## amorphous In-Zn oxide (In:Zn = 1:1), Zn atom (neighbours O at 1.93, 1.97 and 2.06 Å; H at 1.70 Å; nearest metal Zn at 2.79 Å; 1.7 Å from the defect) at an O vacancy holding two H (charge +2; as one H on metal and a hydroxyl; the missing O was bonded to 2 In and 2 Zn; nearest metals Zn at 1.9 Å, In at 2.1 Å, Zn at 2.6 Å, In at 3.0 Å and In at 3.6 Å)
r²SCAN results
remark: such values missed their lab check; a learned potential made the glass; the sign means little, as η is near 1
⁶⁷Zn quadrupolar coupling constant C_Q: 13.0 MHz
quadrupolar asymmetry: 0.95

## MgZnSe2 in P-4m2, No. 115, Mn substituting for Zn, an ordered alloy
r2SCAN+rVV10 results
nearest-neighbour Mn–Se distance, charge state +1: 2.48 Å
manganese displacement from the lattice site in the +1 charge state: 0.01 Å
nearest-neighbour Mn–Se distance, charge state 0: 2.53 Å
manganese displacement from the lattice site in the 0 charge state: 0.01 Å